Simulation summary

## Ruddlesden-Popper Ba3Ti2O7, stress-free
DFT-PBEsol results
remark: not checked against measurements
energy relative to 2 perovskite BaTiO3 + 1 rock-salt BaO: -391.0 meV per formula unit